First-principles data

orthorhombic Tl2SrThCl8 (Pmmm) was studied in r²SCAN+rVV10 shifted to the HSE06 gap, where its refractive index at long wavelengths equals 1.88, its electronic permittivity equals 3.55, its refractive index at 589 nm equals 1.93, its birefringence at long wavelengths equals 0.047, its birefringence at 589 nm equals 0.055 and its Abbe number equals 28.
Within r²SCAN+rVV10 shifted to the HSE06 gap, half-Heusler LiMgBi (F-43m) is found to have a refractive index at long wavelengths of 3.17, an electronic permittivity of 10.1, a refractive index at 589 nm of 3.80, an onset of direct absorption at 1 per μm of 1.19 eV, a theoretical onset above band gap of 0.07 eV and an onset of direct absorption at 10 per μm of 2.26 eV.
Within r²SCAN shifted to the HSE06 gap, AgInCr2O8·2H2O (P-1) is found to have a refractive index at long wavelengths of 2.07, an electronic permittivity of 4.30, a refractive index at 589 nm of 2.19, a birefringence at long wavelengths of 0.093, a birefringence at 589 nm of 0.144 and a Abbe number of 9.8.
Within r²SCAN+rVV10 shifted to the HSE06 gap, tetragonal Rb2AmCl6 (I4/m) is found to have a refractive index at long wavelengths of 1.84, an electronic permittivity of 3.38, a refractive index at 589 nm of 1.77, a birefringence at long wavelengths of 0.058, a birefringence at 589 nm of 0.300 and an onset of direct absorption at 1 per μm of 1.87 eV.
Within r²SCAN+U shifted to the HSE06 gap, triclinic Li4NiSi2O7 (P1) is found to have a refractive index at long wavelengths of 1.65, an electronic permittivity of 2.72, a refractive index at 589 nm of 1.67, a birefringence at long wavelengths of 0.021, a birefringence at 589 nm of 0.023 and a Abbe number of 54.
Within r²SCAN+U shifted to the HSE06 gap, monoclinic KCoSnO4 (P2/m) is found to have a refractive index at long wavelengths of 1.89, an electronic permittivity of 3.56, a refractive index at 589 nm of 1.94, a birefringence at long wavelengths of 0.205, a birefringence at 589 nm of 0.236 and a Abbe number of 25.
Within r²SCAN+U shifted to the HSE06 gap, tetragonal manganese tetrafluoride (MnF4) (I41/a) is found to have a refractive index at long wavelengths of 1.72, an electronic permittivity of 2.95, a refractive index at 589 nm of 1.76, a birefringence at long wavelengths of 0.006, a birefringence at 589 nm of 0.008 and a Abbe number of 27.
Within r²SCAN+U shifted to the HSE06 gap, cubic Ce2Hf2O7 (Fd-3m) is found to have a refractive index at long wavelengths of 1.97, an electronic permittivity of 3.88, a refractive index at 589 nm of 2.00, a Abbe number of 47, an onset of direct absorption at 1 per μm of 3.80 eV and a theoretical onset above band gap of 0.00 eV.